| Compound | Symmetry | Case | Functional | Remark | Result | experiment |
|---|---|---|---|---|---|---|
| Ti₂SiGeN₄O₂ | P1 | (001) biaxial strain, ε = -1% | PBE | - | harmonic mean of the directional hole effective masses 1.689 m_0 | - |
| Y2GeO5 | C2/c | -1.2% biaxial strain in the (100) plane | PBEsol | doubtful | harmonic mean of the directional hole effective masses 2.999 m_0 | - |
| HfSi5C6 | P3m1 | - | SCAN | - | harmonic mean of the directional hole effective masses 0.739 m_0 | - |
| SiCO₄ | P2 | biaxially strained by -3.6% in the (010) plane, cell otherwise fixed | PBEsol | doubtful | harmonic mean of the directional hole effective masses 4.521 m_0; strain energy 25.17 meV atom⁻¹ | - |
| ordered Cd₀.₄Zn₀.₆S | R3m | (0001) biaxial strain, ε = +1.2% | PBEsol | - | harmonic mean of the directional hole effective masses 0.392 m_0; strain energy 2.027 meV atom⁻¹; avg. in-plane stress (+ = tension) 1.397 GPa | - |
| TiS₂ | P6₃mc | with the lattice vectors of SnS₂ | PBE | - | harmonic mean of the directional hole effective masses 0.743 m_0 | - |
| InAu₇O₄ | C2/m | (100) biaxial strain, ε = +2% | TPSS | doubtful | harmonic mean of the directional hole effective masses 1.293 m_0 | - |
| SnGeSiSe₆ | Cc | - | r²SCAN | doubtful | harmonic mean of the directional hole effective masses 0.923 m_0 | - |
| NaAuC₂N₂ | R3̄ | at 5 gigapascals | r2SCAN+rVV10 | doubtful | harmonic mean of the directional hole effective masses 0.160 m_0 | - |
| ordered AlP₀.₅As₀.₅ | P4̄m2 | - | PBEsol | - | harmonic mean of the directional hole effective masses 0.281 m_0 | - |
| Zn4S2SeTe | P3m1 | +1.5% uniaxial strain along [0001] | PBEsol | doubtful: the gap is so narrow that the bands may be inverted | harmonic mean of the directional hole effective masses 0.230 m_0 | - |
| Sr₂HfTiO₆ | Amm2 | biaxially strained by +1.5% in the (001) plane, cell otherwise fixed | PBE | doubtful | harmonic mean of the directional hole effective masses 1.396 m_0 | - |
| Y₃AlN₄ | P3m1 | - | PBEsol | doubtful | harmonic mean of the directional hole effective masses 1.934 m_0 | - |
| thortveitite-type In2Ge2O7 | C2/m | - | TPSS | doubtful | harmonic mean of the directional hole effective masses 1.265 m_0 | - |
| zinc-blende CuBr | - | - | PBE | - | harmonic mean of the directional hole effective masses 0.432 m_0; isotropic shear modulus μ (Hill approximation) 11.67 GPa; E_Hill 32.10 GPa; elastic constant C11 51.29 GPa; elastic constant C12 38.41 GPa | hole mass 1.4 m_e (weighted average), C11 43.5 GPa, C12 34.9 GPa |
| sinoite (Si₂N₂O) | - | (010) biaxial strain, ε = +2.4% | PBE | - | harmonic mean of the directional hole effective masses 1.948 m_0; strain energy 12.73 meV atom⁻¹; avg. in-plane stress (+ = tension) 7.008 GPa | - |
| TiPtS4 | P2/m | - | TASK | - | harmonic mean of the directional hole effective masses 0.519 m_0 | - |
| Ga₂Al₂SbAs₃ | P4̄m2 | - | PBE | - | harmonic mean of the directional hole effective masses 0.109 m_0 | - |
| orthorhombic perovskite SrSnO₃ | Pnma | under uniaxial strain of +1% in the [010] direction | revPBE+D3(BJ) | - | harmonic mean of the directional hole effective masses 2.217 m_0 | - |
| In₂GaAl₂Sb₅ | Cm | (001) biaxial strain, ε = -1.5% | PBEsol | - | harmonic mean of the directional hole effective masses 0.085 m_0; strain energy 4.226 meV atom⁻¹; avg. in-plane stress (+ = tension) -1.327 GPa | - |
| BaMgMoWO₈ | I4̄ | - | PBE | doubtful | harmonic mean of the directional hole effective masses 1.977 m_0 | - |
| Cd₂ZnSeTe₂ | Imm2 | (100) biaxial strain, ε = +1% | PBEsol | - | harmonic mean of the directional hole effective masses 0.117 m_0; strain energy 1.327 meV atom⁻¹; avg. in-plane stress (+ = tension) 0.779 GPa | - |
| tetragonal PbTiO₃ | P4mm | (110) biaxial strain, ε = +0.8% | PBEsol | - | harmonic mean of the directional hole effective masses 0.492 m_0; strain energy 0.903 meV atom⁻¹; avg. in-plane stress (+ = tension) 1.488 GPa | - |
| RbBSe₃ | P2₁/c | (100) biaxial strain, ε = +0.8% | PBE | - | harmonic mean of the directional hole effective masses 1.366 m_0; strain energy 0.437 meV atom⁻¹; avg. in-plane stress (+ = tension) 0.291 GPa | - |